DFT results

At the DFT (r2SCAN) level, a (0 1 0)-oriented surface of CoNiAl₅ intermetallic (Cm, monoclinic) (5.6-Å-thick slab) (remark: doubtful: it includes the strain energy of another functional's geometry) shows a γ_surf of 1.35 J m⁻².
According to DFT (PBE), the (001) surface of orthorhombic LaScO3 (Pnma) (8.6 Å film) has a γ_surf of 1.11 J m⁻².
At the MACE-MPA-0 (machine-learned potential) level, a (10-10)-oriented wurtzite InAs surface (P6₃mc, hexagonal) (15.1-Å-thick slab) shows a γ_surf of 0.44 J m⁻². When InAs (F-43m) is measured, the surface energy is 0.43 J/m² (single crystal, (110) face, indentation).
According to MACE-MPA-0 (machine-learned potential), a (1 1 0)-oriented surface of FeCu intermetallic (P4/mmm, tetragonal) (5.2-Å-thick slab) has a γ_surf of 1.73 J m⁻².